* tetragonal FeRuPt₂ [#123]: BEEF-vdW volume per atom 14.6 Å^3/atom